First-principles data

Calculations on an ordered monolayer of the thiol C8H18S (R-SH → RS* + H*, R = octyl, H* on a surface anion) on bare monoclinic ZrO2(001) (3.73 molecules per nm², 1 per cell) with r2SCAN+rVV10 on rev-vdW-DF2 geometries (remark: this kind of calculation missed its lab check; such changes were mostly too negative; the surface may rebuild to a lower form) yield a coating-induced work function change Δφ from the vacuum level shift under flat-band conditions of -1.02 eV. With BEEF-vdW on rev-vdW-DF2 geometries, we obtain for an ordered monolayer of the carboxylic acid C12H22O2 (R-COOH → RCOO* + ½ H2, R = undec-10-enyl) on bare RuAl(110) (3.99 molecules per nm², 1 per cell) (remark: this kind of calculation missed its lab check; r2SCAN+rVV10's magnetism here may be an artefact; such changes were mostly too negative) a work function shift relative to the uncoated surface of -1.05 eV.